Calculated properties

When MgAg2SnS4 (I-42m) is calculated with HSEsol, the theoretical band gap is 1.55 eV.

We ran GGA-PBEsol on In5PAs3Sb (Imm2) and found that its isotropic shear modulus μ (Hill approximation) is 25.44 GPa, its Hill-averaged Young's modulus is 66.02 GPa, its Poisson's ratio (Voigt–Reuss–Hill average) is 0.297, its calculated Vickers hardness (empirical relation) is 3.842 GPa, its longitudinal wave velocity of the polycrystalline aggregate is 4.012 km s⁻¹ and its transverse wave speed cT in a polycrystalline solid is 2.154 km s⁻¹.

We ran GGA-PBEsol on ScAu5 (P4/mmm) and found that its mean density of states in a window of roughly ±0.2 eV centred on EF is 0.383 states/eV per atom, its direction-averaged ωp is 5.324 eV, its Drude ħω_p (ab-plane component) is 5.686 eV, its bare c-axis plasma frequency ωp,c is 4.515 eV, its direction-averaged resistivity scaling figure of merit (ρ0λ) is 12.72 10⁻¹⁶ Ω m² and its basal-plane ρλ is 11.91 10⁻¹⁶ Ω m².

When SrCaLa2Pt8 (C2/m) is calculated with SevenNet-0 (machine-learned potential) (remark: doubtful: it relaxed to a cell whose proportions differ from the given one's by over 8%), the bulk elastic modulus is 69 GPa.

We ran PET-OMAD-S (machine-learned potential) on Mg2Pd3Sn (P-3m1) and found that its volume per atom is 16.1 Å3/atom.

We ran TASK on W3MoSe2Te6 (P3m1) and found that its theoretical band gap is 0.25 eV.

When TiAu2Zn (P4/mmm) is calculated with LDA (remark: doubtful: it includes the strain energy of another functional's geometry), the formation energy from the elements is -0.37 eV per atom.

When Au3As (Pm-3m) is calculated with PET-OMAD-S (machine-learned potential), the volume per atom is 28.3 Å3/atom.

When LiGa2Ge (P4/mmm) is calculated with LDA (remark: doubtful), the Fermi-surface average of vF is 12.61 10⁵ m/s.

We ran HSE on RbLi2BN2 (I4/mmm) (at the lattice parameters of KLi2BN2) and found that its theoretical Eg (direct) is 4.971 eV.

We ran r²SCAN on BaHBrCl (Pm) (P = 1 GPa) (remark: without LO-TO splitting) and found that its highest optical phonon frequency at Γ is 4382 cm^-1.

We ran N12 on Ba2ZnF6 (P-3m1) and found that its average electronic part of the relative permittivity is 2.555, its long-wavelength index of refraction (isotropic average) is 1.598 and its optical anisotropy Δn (ne − no) is -0.002.

We ran SevenNet-0 (machine-learned potential) on LuNbS4 (C2/c) and found that its lowest zone-center optical phonon frequency (negative if imaginary) is 58.14 cm^-1.

When Na2ZrAs2 (P-3m1) is calculated with GGA-PBEsol, the lowest zone-center optical phonon frequency (negative if imaginary) is 119.5 cm^-1.

When PdTeSe (Pmn21) is calculated with LDA, the mean density of states in a window of roughly ±0.2 eV centred on EF is 0.527 states/eV per atom.

We ran CHGNet 0.3.0 (machine-learned potential) on D022 VNi3 (under uniaxial strain of -0.8% in the [001] direction) (remark: without LO-TO splitting) and found that its highest optical phonon frequency at Γ is 185 cm^-1.